Computed values

[r2SCAN+rVV10] Q³ α-cristobalite SiO₂(101) surface (4.9 SiOH nm⁻²), band of the bend of OH bonded to Si (mixed with the motion of the slab's own bonds; the lower in wavenumber of 2 such; one mode per cell) at the reacting site after the step O-HfBr3* + NH3 → O-HfBr2(NH2)* + HBr (earlier: HfBr4 binds at O-H and loses Br as HBr), 1.6 nm² supercell (remark: not checked against measurements; the product may have lower forms; less sure, as it couples to atoms that were held): infrared intensity (per cell, field normal to the surface) = 97 km/mol